Simulation summary

Task: estimate the HSE06 result for W on Zr's site in monoclinic ZrO2 (space group P21/c) (in its lowest form at each charge) (remark: the supercell may bias an open shell's anisotropy; not checked against measurements).
Answer: formation energy sensitivity to equibiaxial tensile strain in the (001) plane for the defect with charge 0, ∂E_form/∂ε 46 meV/% and slope of defect formation energy vs. axial tensile strain, uniaxial stress in the [100] direction, q = 0 10 meV/%

Task: estimate the binary-encounter-Bethe (BEB) theory on Hartree-Fock orbitals with an ωB97M-V threshold result for gaseous Al(CF3) (name: (trifluoromethyl)aluminium) (remark: not checked against measurements).
Answer: total electron-impact ionization cross section at the peak 7.27 Å² and incident electron energy at maximum ionization cross section 91 eV

Task: estimate the rev-vdW-DF2 result for adsorbed CH3CH2CH3 on Al/Sc-terminated Al3Sc(111) (remark: this method missed its lab check on binding energies).
Answer: G_ads (harmonic), 10 Pa, 200 °C 0.70 eV, G_ads (harmonic), 10 Pa, 300 °C 0.91 eV and G_ads (harmonic), 10 Pa, 400 °C 1.13 eV

Task: estimate the HSE06 result for the O-Al pair (O_i–Al_Si) in 4H-silicon carbide (4H polytype, charge 0, spin 1/2, on the quasi-cubic site of Si, about Cs symmetry, nucleus: Si with 1 O at 1.67 Å and 3 C at 1.83 to 1.85 Å, 2.63 Å from the atom with the most spin) (remark: the isotropic part lacks core polarization).
Answer: ²⁹Si principal hyperfine coupling constant (smallest in magnitude) -42.3 MHz, intermediate-magnitude principal value of the ²⁹Si hyperfine tensor -42.5 MHz and ²⁹Si A-tensor eigenvalue of greatest magnitude -53.6 MHz

Q: What does HISS + transition-state theory with r2SCAN prefactors give for amorphous indium gallium zinc oxide (In:Ga:Zn = 1:3:6 in atomic ratio) with interstitial hydrogen (sample #2, 154 atoms) (remark: a learned potential made the glass; the activation energy is too high, to judge by measurements)?
A: The defect diffusivity at 100 °C in charge state +1, as log10(D in cm²/s) is -18.2, the defect diffusivity at 200 °C in charge state +1, as log10(D in cm²/s) is -14.5, the defect diffusivity at 300 °C in charge state +1, as log10(D in cm²/s) is -12.1 and the defect diffusivity at 400 °C in charge state +1, as log10(D in cm²/s) is -10.4.

Q: What does r2SCAN give for yttrium vanadium boride (YVB4) (space group Pbam) (relaxed using the r2SCAN functional, c the shortest axis and b the longest)?
A: The (ρ₀λ)_a, constant mean free path is 73.0 ×10⁻¹⁶ Ω m², the product of bulk resistivity and electron mean free path for current along b, with constant mean free path is 41.4 ×10⁻¹⁶ Ω m², the product of bulk resistivity and electron mean free path for current along c, with constant mean free path is 31.6 ×10⁻¹⁶ Ω m² and the ρ·λ (constant-MFP model, with ρ taken as 3/Tr σ) is 43.2 ×10⁻¹⁶ Ω m².

Task: estimate the rev-vdW-DF2 result for cyclo[CH(SiI)CHCHCHCH] adsorbed on the Si-terminated (112) surface of tetragonal MoSi2.
Answer: d_max(C-C) within the adsorbate 1.57 angstrom

Task: estimate the r2SCAN+rVV10 result for Sn-doped tetragonal ZrO2 (P42/nmc) with 25% of the cation sites substituted (0 GPa, Zr24Sn8O64 quasirandom supercell, single configuration) (remark: not checked against measurements; the tetragonal cell is distorted, and is tetragonal only on average).
Answer: calculated band gap Eg (counting any defect levels) 4.02 eV

Task: estimate the LAK on r2SCAN geometries result for an O atom (bonded to 3 In and 1 Zn; 2.78 Å from the defect) at an O vacancy holding one H (charge +1; as H on metal; the missing O was bonded to 4 In and 1 Zn; nearest metals Zn at 1.9 Å, In at 2.4 Å, In at 2.6 Å, In at 2.8 Å and In at 2.8 Å) in a-InZnO (In:Zn = 5:1) (remark: such values missed their lab check; a learned potential made the glass).
Answer: C_Q(¹⁷O) 1.28 MHz

Task: estimate the PBE0-D3(BJ)/SMD//B3LYP-D4 result for the aqueous cleavage of the Si-O bond of Si(OSi(OH)3)(OH)2-OSi(OH)3 (a cluster model of SiO2) by H3PO4 (associative pathway, 3 additional explicit waters, etchant concentration 1 mol/L) (remark: this method missed its lab check; the change with temperature is unreliable).
Answer: log10 of the pseudo-first-order Eyring rate constant per bond in s⁻¹ at 80 °C and 1 mol/L etchant 2.2 and log10 of the pseudo-first-order Eyring rate constant per bond in s⁻¹ at 160 °C and 1 mol/L etchant 1.9

Task: estimate the HSE06 + transition-state theory with r2SCAN prefactors result for an O vacancy in amorphous InGaZnO4 (cooled at 270 K/ps) (168-atom sample no. 6) (remark: a learned potential made the glass; not checked against measurements).
Answer: log10 D_eff [cm²/s] (T = 100 °C, EF = CBM, trapping at q = 0) -18.8, log10 D_eff [cm²/s] (T = 200 °C, EF = CBM, trapping at q = 0) -15.1, log10 D_eff [cm²/s] (T = 300 °C, EF = CBM, trapping at q = 0) -12.6 and log10 D_eff [cm²/s] (T = 400 °C, EF = CBM, trapping at q = 0) -10.9

Task: estimate the RPBE//rev-vdW-DF2 result for Mo(CH3C(O)CHC(CH2)O)* → Mo* + CH3C(O)CHC(CH2)O* on Mo(321).
Answer: Ea from the adsorbed reactant 1.14 eV

Task: estimate the HSE06 result for N_O in amorphous In-Ga-Zn-O (In:Ga:Zn = 1:1:2) (fourfold O site in the pristine host, with Ga at 1.90 Å, Zn at 2.08 and 2.25 Å, and In at 2.09 Å) (remark: a learned potential made the glass; not checked against measurements, and a related check on crystals missed; the RPA puts such levels lower in energy; one site in one model).
Answer: (+1/-1) transition level below the conduction band 1.50 eV

Q: What does r2SCAN on r2SCAN+rVV10 geometries give for a surface O atom (bonded to Si, and to C of the adsorbate; 0.4 Å below the adsorbate-free surface's top heavy atom) beside reacted CF2 (inserted into a surface Si-O bond) on am-SiO2 with a surface OH concentration of 4.1 per nm² (surface coverage 0.69 nm⁻²) (remark: one small patch, and a learned potential made the glass; the surface is metastable, as it has a lower form; other products may be lower)?
A: The ground-state q_Bader(O) is -1.38 e and the Q_Bader of O (final state, incl. core-hole charge) is -0.77 e.

Q: What does r2SCAN+rVV10 give for HfF4 on the mono-H-terminated diamond(100)-(2×1) surface, one H per dimer atom (coverage 0.99 × 10¹⁴ cm⁻², molecular state)?
A: The shortest bond from adsorbate Hf to surface H is 2.65 angstrom and the largest change in Hf-F bond length on adsorption is 0.009 angstrom.

Task: estimate the r2SCAN with HSE06 band edges result for a B interstitial (B_i) in α-aluminum oxide (space group R-3c) (at the chemical-potential limit giving the lowest formation energy, Δμ(B) = 0 eV (elemental reference)) (remark: a lower state may be missing; not checked against measurements).
Answer: defect formation energy at the valence band maximum (q = +2) -3.02 eV, defect formation energy at the valence band maximum (q = +1) 1.75 eV, defect formation energy at the valence band maximum (q = 0) 8.95 eV, defect formation energy at the valence band maximum (q = -2) 21.23 eV and defect formation energy at the valence band maximum (q = -3) 27.82 eV

Task: estimate the r2SCAN+rVV10//rev-vdW-DF2 result for the surface step CH3C(O)O* + O* → CH2C(O)O* + OH* on the (111) face of rhodium (remark: not checked against measurements; the slab's lower magnetic state isn't used).
Answer: energy change of the surface reaction, each species adsorbed on its own 0.52 eV

Q: What does RPBE//rev-vdW-DF2 give for Ir(111) with adsorbed Ir(C2H4)Cl2 (remark: the same calculation in rev-vdW-DF2 missed its lab check; some starts fell apart, so it may be short-lived)?
A: The E_form using solid Ir and CH4, HCl and H2 gases as references is 1.96 eV.

Q: What does PBEsol + Landauer transport give for the body-centred cubic W(110) / Cl / body-centred cubic W(110) stack with Cl at 3.5 × 10¹⁴ cm⁻² (bottom-to-top order, close-packed directions parallel) (remark: the same calculation in r2SCAN missed its lab check on sharp joins of pure metals; an idealized interface; a lower structure may exist)?
A: The resistance–area product (RA) is 0.814 fΩ m², the mean probability of electron backscattering at the interface is 42.0 % and the ballistic Landauer conductance per unit area is 0.5160 ×10¹⁵ S/m².

Q: What does r2SCAN-D4/SMD//B3LYP-D4 with no outer waters give for [Ru(H2O)6]^2+ + C6H5N3 <=> [Ru(C6H5N3)(H2O)5]^2+ + H2O (aqueous) (ligand, in any protonation state: benzotriazole) (remark: the same calculation in ωB97M-V/SMD missed its lab check; the method's mean absolute error on like measurements is 8.8 log units)?
A: The log10 K_assoc at T = 25 °C is 11.7.

Task: estimate the LAK on r2SCAN geometries result for an O vacancy (charge +1; the missing O was bonded to 1 Ga and 2 Zn; nearest metals Ga at 1.8 Å, Zn at 1.9 Å, Zn at 2.6 Å, Zn at 2.8 Å and Zn at 2.9 Å) in a-GaZnO (Ga:Zn = 1:5) (remark: not checked against measurements; a learned potential made the glass; this form is never the stable one in HSE06).
Answer: rms EPR linewidth ΔB_rms (whole pattern, In, Ga and H hyperfine structure) 69.6 mT, rms width of the whole ESR spectrum from In, Ga and H hyperfine coupling with the dominant nucleus omitted 0.8 mT and fractional spin participation ratio in a supercell of approximately 150 atoms 0.048

Q: What does scalar-relativistic r2SCAN give for the Hf + Au system (two neutral atoms in free space) (putative electronic ground state)?
A: The highest occupied molecular orbital energy at a separation of 1 Å is -4.38 eV, the highest occupied molecular orbital energy at a separation of 1.1 Å is -4.54 eV, the highest occupied molecular orbital energy at a separation of 1.2 Å is -4.71 eV, the highest occupied molecular orbital energy at a separation of 1.3 Å is -4.74 eV, the highest occupied molecular orbital energy at a separation of 1.4 Å is -3.89 eV and the highest occupied molecular orbital energy at a separation of 1.5 Å is -3.62 eV.

Task: estimate the r2SCAN result for a Ga atom (neighbours O at 1.81, 1.86, 1.89 and 1.90 Å; nearest metal Ga at 2.74 Å; 3.11 Å from the defect) at an O vacancy (charge +1; the missing O was bonded to 3 Ga; nearest metals Ga at 1.7 Å, Ga at 1.8 Å, Ga at 2.1 Å, Ga at 3.1 Å and Ga at 3.1 Å) in amorphous Ga2O3 (remark: not checked against measurements; a learned potential made the glass; this method's Ga and In couplings were 30 to 70% too small in two measured radicals; the isotropic part lacks core polarization; this form is never the stable one in HSE06).
Answer: ⁶⁹Ga isotropic hyperfine coupling constant 147 MHz, ⁶⁹Ga hyperfine tensor principal component with the smallest absolute value 143 MHz, intermediate-magnitude principal component of the gallium-69 hyperfine interaction 143 MHz and ⁶⁹Ga HFC tensor principal value of greatest magnitude 154 MHz

Task: estimate the r2SCAN on r2SCAN+rVV10 geometries result for one He atom in ZrSiO4 in the amorphous state (passing through a ring of 5 Zr, 4 Si and 9 O at one periodic cell's bottleneck, centred 2.05 Å from the nearest atom of the undisturbed structure, closest contact 2.22 Å between He of the gas and O of the glass) (remark: the same calculation in r2SCAN+rVV10 missed its lab check on average over such films; a learned potential made the glass).
Answer: permeation energy barrier ΔE_perm (top of the easiest pathway through the glass, with the free gas as zero) 0.53 eV and diffusion activation energy ED (maximum along the most favourable pathway through the glass, measured from the most stable site) 0.45 eV